ScNbSnB2 [P3m1, trigonal]
functional: GGA-PBEsol
full-QHA αV/3 at 300 K (PBEsol): 7.4 ×10⁻⁶ K⁻¹
PBEsol percentage of the other modes' thermal expansion cancelled at 300 K by phonons that stiffen on expansion: 0.0 %

Li4IrPdPt2 [P-6m2, hexagonal]
functional: r2SCAN+rVV10
formation energy per atom: -0.43 eV per atom

VRhSi [Pnma]
functional: LDA
TD-DFT optical penetration depth δp at λ = 30.4 nm: 15.5 nm
TD-DFT optical penetration depth δp at λ = 58.4 nm: 9.0 nm
reflectivity at 30.4 nm (TDDFT): 0.67 %
reflectivity at 58.4 nm (TDDFT): 18.6 %

YB2C2 [P4/mbm, tetragonal]
functional: r2SCAN+rVV10, from the Fermi surface
⟨ħω_p⟩: 5.25 eV

RuB [P-6m2, hexagonal]
functional: r²SCAN
electron-phonon resistivity at 300 K along the direction of highest conductivity: 4.98 μΩ cm
ratio of the resistivity along the least conductive direction to that along the most conductive: 3.69
phonon-limited resistivity at 77 K from the Ziman formula (r2SCAN): 0.42 μΩ cm
r2SCAN relative temperature coefficient of the electron-phonon resistivity, d(ln ρ)/dT, at 300 K: 0.445 % per K
τ_Drude (300 K, r2SCAN): 20.8 fs
unscreened plasma frequency ωp from the r²SCAN functional: 5.98 eV

TiTc3 [Fm-3m, cubic]
functional: isotropic Eliashberg theory in PBEsol
isotropic Eliashberg Tc: 11.6 K
experiment: Ti0.25Tc0.75 (alloy, bcc, Im-3m): superconducting temperature 5.1 K (polycrystal, as-cast, inductive)

Cu5Sn [R32], wavelength: 633, thickness: 10
functional: PBE, for the best-conducting or the mean polarisation
energy of the first plasmon for the polarisation of highest conductivity or averaged over polarisations: 13.34 eV

TeO2 [P2_1/c, monoclinic]
functional: r²SCAN
formation energy per atom: -1.05 eV per atom
experiment: TeO2 (P41212): formation enthalpy -322.6 kJ/mol (298 K)

LiMoAlSi [P4/nmm, tetragonal]
functional: GGA-PBEsol
formation energy per atom: -0.24 eV per atom

Rb2PtSe2 [Immm, orthorhombic], temperature: 300, bands: hse06, carriers: holes, doping: 19
functional: phonons at Γ and the response to a field (r2SCAN+rVV10)
low-frequency dielectric constant used as input to AMSET: 8.2
polar phonon effective energy ħω_eff: 14 meV

tetragonal Ta5Si3
functional: r2SCAN+rVV10, for the best-conducting or the mean polarisation
remark: above a zero of ε1 at 1.79 eV that is too damped to count
energy of the first plasmon for the polarisation of highest conductivity or averaged over polarisations: 21.50 eV

NaAlSiS4 [I-4, tetragonal]
functional: r²SCAN
energy relative to competing phases: 0 meV atom⁻¹

AgI3 [Cm, monoclinic]
functional: HSE
computed lowest direct bandgap: 0.75 eV

SrCaSe2S2 [F222, orthorhombic]
functional: a calculation of effective masses (r2SCAN on HSE06+D3's structure, without spin-orbit coupling)
r2SCAN-calculated average mh*: 0.47 m0
DOS effective mass of electrons mde: 1.26 m0
minimum directional electron effective mass: 0.18 m0
electron effective mass in the heaviest direction: 1.92 m0
vertical energy gap from the conduction band edge to the next band up: 0.95 eV
density of states effective mass of holes mdh: 0.59 m0

ThNF [P-3m1]
functional: r2SCAN+rVV10
magnetization M: 0.00 Bohr magnetons per atom

Li4NH [I41/a]
functional: r²SCAN
magnetization M: 0.00 Bohr magnetons per atom